Formula  Space group  System  Theory  Computed energy gap [eV]  experimental value
ordered In0.5Ga0.5As0.75Sb0.25  P3m1  -0.5% isotropic strain within the (0001) plane  hybrid DFT (HSE06)  0.0  -
Mg3N2  P63/mmc  -0.75% biaxial strain in the (0001) plane  TPSS  1.5  unstrained Mg3N2 (anti-bixbyite, Ia-3): band gap = 2.8 eV